Calculated properties

Mg5Zn2Se3Te4 (space group R3m, rhombohedral); PET-OMAD-S (machine-learned potential); wavenumber of the lowest-lying optical phonon at the Brillouin zone centre (negative if imaginary): 17.56 cm-1
Zr2Nb2B3 (space group C2/m, monoclinic); PBEsol; wavenumber of the lowest-lying optical phonon at the Brillouin zone centre (negative if imaginary): 153.7 cm-1
MoNi3Co2 (space group P-6m2, hexagonal); MACE-MPA-0 (machine-learned potential); wavenumber of the lowest-lying optical phonon at the Brillouin zone centre (negative if imaginary): 67.77 cm-1
Sn3VN (space group C2/m); PET-OMAD-S (machine-learned potential); wavenumber of the lowest-lying optical phonon at the Brillouin zone centre (negative if imaginary): 42.28 cm-1
SrNa2S2 (space group I4/mmm); PET-OMAD-S (machine-learned potential); wavenumber of the lowest-lying optical phonon at the Brillouin zone centre (negative if imaginary): 42.74 cm-1
Sr3FeBi2O9 (space group P-3m1, trigonal); PBEsol; wavenumber of the lowest-lying optical phonon at the Brillouin zone centre (negative if imaginary): -150.7 cm-1
Sc2YSe (space group R3m, rhombohedral); PET-MAD-S 1.6 (machine-learned potential); wavenumber of the lowest-lying optical phonon at the Brillouin zone centre (negative if imaginary): 83.16 cm-1
Zr2Co2Au (space group Immm, orthorhombic); EAM (force field) (remark: doubtful: it relaxed to a cell whose proportions differ from the given one's by over 8%); wavenumber of the lowest-lying optical phonon at the Brillouin zone centre (negative if imaginary): 19.39 cm-1
Nb2CuAl3 (space group R-3m, rhombohedral); N12; wavenumber of the lowest-lying optical phonon at the Brillouin zone centre (negative if imaginary): 159.0 cm-1
Ti6InBi (space group Pm-3, cubic); PBEsol; wavenumber of the lowest-lying optical phonon at the Brillouin zone centre (negative if imaginary): 78.12 cm-1
Sc4PtAg3 (space group P4/mmm, tetragonal); PET-OMAD-S (machine-learned potential); wavenumber of the lowest-lying optical phonon at the Brillouin zone centre (negative if imaginary): 57.72 cm-1
SrCd2Pt (space group Cmcm, orthorhombic); PBEsol; wavenumber of the lowest-lying optical phonon at the Brillouin zone centre (negative if imaginary): 54.40 cm-1
VNi2Ga (space group P4/mmm, tetragonal); PBEsol; wavenumber of the lowest-lying optical phonon at the Brillouin zone centre (negative if imaginary): 153.1 cm-1
Pt2Ag3 (space group I4/mmm, tetragonal); PBEsol; wavenumber of the lowest-lying optical phonon at the Brillouin zone centre (negative if imaginary): 55.71 cm-1
CuIn3Sb2Se2 (space group P-4m2, tetragonal); PET-OMAD-S (machine-learned potential); wavenumber of the lowest-lying optical phonon at the Brillouin zone centre (negative if imaginary): 31.29 cm-1
Lu3AlTe6 (space group R-3); MACE-MPA-0 (machine-learned potential); wavenumber of the lowest-lying optical phonon at the Brillouin zone centre (negative if imaginary): 42.25 cm-1